First-principles data

We ran DD-RSH-CAM on S_F in alpha-CaF2 and found that its d_min(S–F), q = +5 is 1.55 angstrom, its S dopant offset from the lattice site at q = +5 is 1.88 angstrom, its d_min(S–F), q = +3 is 1.65 angstrom, its S dopant offset from the lattice site at q = +3 is 1.82 angstrom, its d_min(S–F), q = +1 is 1.72 angstrom and its S dopant offset from the lattice site at q = +1 is 0.07 angstrom.

When S_F in sellaite (MgF2) is calculated with HSE06 hybrid DFT, the d_min(S–F), q = +2 is 1.64 angstrom, the S dopant offset from the lattice site at q = +2 is 1.24 angstrom, the d_min(S–F), q = +1 is 1.74 angstrom, the S dopant offset from the lattice site at q = +1 is 0.31 angstrom, the d_min(S–Mg), q = -1 is 2.26 angstrom and the S dopant offset from the lattice site at q = -1 is 0.65 angstrom.